Calculated properties

Task: estimate the r2SCAN+rVV10 result for a 5-atom Ti cluster on bare GaN(10-10) (lowest flat-lying form).
Answer: net Hirshfeld spin moment of the cluster 3.8 Bohr magnetons

Q: What does r2SCAN+rVV10 give for 4-atom Co cluster on the clean buckled-dimer Si(100)-p(2×2) surface (lowest flat-lying form) (remark: an atom lies within the surface; its magnetic state differs between methods; the flat form isn't level)?
A: The net Hirshfeld spin moment of the cluster is 2.5 Bohr magnetons and the energy to detach the cluster from the support with its shape held frozen (positive if bound) is 12.80 eV.